Computed values

According to RPBE, NdNi2Si2(103) surface in I4/mmm has a DFT (RPBE) adsorption energy for H* of -0.32 eV, a DFT (RPBE) adsorption energy for N* of -0.57 eV and a RPBE adsorption energy of H relative to that of N of 0.25 eV.